At the PBEsol level, tetragonal Nb2VCN2 (space group #107) shows a formation energy per atom of -0.9 eV atom⁻¹.
According to PBEsol, cubic double perovskite Ba2MgWO6 has a formation energy per atom of -2.8 eV atom⁻¹.
According to LDA, orthorhombic AgHgS (space group #63) (remark: doubtful: it includes the strain energy of another functional's geometry) has a formation energy per atom of 0.1 eV atom⁻¹.
At the rSCAN level, tetragonal InAl2Sb2As (space group #119) (remark: doubtful: it includes the strain energy of another functional's geometry) shows a formation energy per atom of -0.3 eV atom⁻¹.
At the TPSS level, AuCu3-type ScIn3 (remark: doubtful: it includes the strain energy of another functional's geometry) shows a formation energy per atom of -0.3 eV atom⁻¹.
At the PBEsol level, HfZrC2 (space group P4/nmm) shows a formation energy per atom of -1.0 eV atom⁻¹.
According to PBEsol, cubic ordered K0.75Li0.25Br (space group #221) has a formation energy per atom of -1.7 eV atom⁻¹.
According to PBEsol, tetragonal InAl2As2Sb (space group #119) has a formation energy per atom of -0.2 eV atom⁻¹.
According to r2SCAN, rhombohedral TaWMoC2 (space group #160) has a formation energy per atom of -0.2 eV atom⁻¹.
Experimentally, LiN3 (C2/m) has a formation enthalpy of 10.8 kJ/mol (298 K). At the AM05 level, rhombohedral LiN3 (space group #166) shows a formation energy per atom of -0.1 eV atom⁻¹.
At the PET-OMat-S (machine-learned potential) level, trigonal IrCuAl3 (space group #156) shows a formation energy per atom of -0.6 eV atom⁻¹.
At the PBE level, LuPdGe (space group P63mc) (remark: doubtful: it includes the strain energy of another functional's geometry) shows a formation energy per atom of -0.9 eV atom⁻¹.
At the PBEsol level, tetragonal NbCo2Al (space group #123) shows a formation energy per atom of -0.4 eV atom⁻¹.
According to PET-MAD-S 1.6 (machine-learned potential), cubic InW3 (space group #225) has a formation energy per atom of 0.6 eV atom⁻¹.
According to MACE-MPA-0 (machine-learned potential), tetragonal WSiC2 (space group #115) has a formation energy per atom of 0.2 eV atom⁻¹.
At the PBE level, cubic CoCuAl2 (space group #225) shows a formation energy per atom of -0.4 eV atom⁻¹.